Calculated properties

## ThP2O7 (space group P21), (10-1) surface
r2SCAN results
surface energy: 0.66 J m-2

## orthorhombic ordered HfGe1.5Si0.5 (space group Amm2), (1 0 2) slab
r2SCAN results
r2SCAN-calculated energy of nondissociative adsorption of H2: -0.08 eV

## Ba3LaH9 (space group P3m1), neutral La vacancy, La-rich
r2SCAN results
formation energy: 5.41 eV

## rhombohedral V2(PO4)3 (space group R-3)
r²SCAN+U results
remark: the magnetic order is undecided
net magnetic moment μ: 0.06 Bohr magnetons per atom

## triclinic Li15CuNi4(PO4)8 (space group P1)
r²SCAN+U results
bulk elastic modulus: 58 GPa

## trigonal Sc3Fe5Co (space group P-3m1)
r2SCAN results
mean formation energy of a set of vacancies: 2.99 eV

## triclinic NbMoSb3Se2S2 (space group P-1), (0 0 1) slab
r²SCAN+D4 results
work function φ: 4.79 eV

## CsCl-type PdIn, (1 1 1) slab
r2SCAN results
surface energy: 1.01 J m-2

## dehydroxylated pyrophyllite (Al2Si4O11)
r²SCAN+D4 results
elastic shear modulus: 37 GPa
tensile modulus: 90 GPa

## Ba2HfTiO6 (space group Fm-3m)
HSE06 results
calculated minimum direct band gap: 4.03 eV
calculated band-gap energy (incl. SOC): 4.00 eV
D_calc: 7.34 g/cm^3
formation energy with respect to competing phases: 5 meV per atom
lab value: BaHf0.5Ti0.5O3 (alloy, amorphous): optical gap 4.6 eV (film, spectroscopic ellipsometry)

## tetragonal ordered Ta0.75Nb0.25Ni3 (space group P4/mmm)
r2SCAN results
net magnetic moment μ: 0.00 Bohr magnetons per atom

## monoclinic copper aluminum ditelluride (space group P21/c)
derived from a search for surface states (r²SCAN+rVV10) results
surface-to-bulk band gap ratio (semilocal DFT): 93 %